ZrNb2WN4 (Cm) by PBE → mean atomic volume 11.1 Å3/atom
ordered KAgSe0.5Te0.5 (P4mm), under uniaxial strain of +0.8% in the [001] direction by PBEsol → a-axis lattice constant 4.575 Å, unit-cell edge length c 7.831 Å, ρ 5.069 g/cm³, mean NN distance 3.001 Å, distance from silver to the closest atom in its first coordination shell 2.799 Å, maximum distance from Ag to its first-shell neighbors 2.852 Å
Ge2CO2 (I-4m2) by SevenNet-l3i5+D3(BJ) (machine-learned potential) (remark: doubtful: it relaxed to a cell whose proportions differ from the given one's by over 8%) → formation energy from the elements -0.70 eV per atom
ordered PbS0.5Se0.5 (Pmm2) by MS2 (remark: doubtful) → mh* (harmonic average over directions) 0.133 m0
PtSeTe (P3m1) by rev-vdW-DF2 → mean atomic volume 22.6 Å3/atom
ordered CdIn1.5Ga0.5O4 (R-3m) by HSE06@PBE → calculated minimum direct energy gap 2.511 eV
NiAs-type NbS (P63/mmc) by PBEsol (remark: without LO-TO splitting) → highest phonon wavenumber at q = 0 (without LO–TO splitting) 399 1/cm
CSiO4 (P-6m2) by PET-OMat-S (machine-learned potential) → mean atomic volume 13.5 Å3/atom
FeCo2C (Pnma) by PBE → formation energy from the elements 0.09 eV per atom
AlSbTe3, two-dimensional crystal by AM05 (remark: doubtful) → EA 4.09 eV
Mn2AlAs3 (P-6m2) by PBEsol → ρ 6.051 g/cm³, mean NN distance 2.518 Å, a-axis lattice constant 3.766 Å, unit-cell edge length c 8.078 Å, mean distance d_avg of the 6 nearest atoms from the Mn site 2.506 Å
MgCoF5 (C2/c) by PBE+U → a-axis lattice constant 8.481 Å, lattice constant b 6.155 Å, unit-cell edge length c 7.390 Å, β angle of the conventional unit cell 116.3 degrees